DFT results

Task: estimate the r2SCAN+rVV10 result for the band of the Si-H stretch of SiH bonded to two Cl and Ge (one mode per cell) at the reacting site after the step SiH2Cl2(g) → SiHCl2* + H* (at neighbouring atoms of two dimers in one row (bare Ge and bare Ge)) on pristine Si(001)(2×1) (in-plane cell area of 2.4 nm²) (remark: the product may have lower forms).
Answer: mean bond length ⟨r⟩ of the stretching bonds 1.478 angstrom and Cartesian harmonic force constant k coupling the two atoms along their bond 17.4 eV/Å²

Task: estimate the DFT-PBEsol result for the band of the antisymmetric Hf-Cl stretch of Cl bonded to Hf (the lower in wavenumber of 2 such; one mode per cell) at the reacting site after the step Hf-O-H* + HfCl4 → Hf-O-HfCl3* + HCl (earlier: HfCl4 binds at O-H and loses Cl as HCl, then H2O replaces the grafted group's Cl with OH, releasing HCl (three times)) on (101)-oriented alpha-cristobalite SiO₂ with 4.9 Q3 Si-OH surface sites per nm² (in-plane cell area of 1.6 nm²) (remark: the product may have lower forms).
Answer: mean bond length ⟨r⟩ of the stretching bonds 2.402 angstrom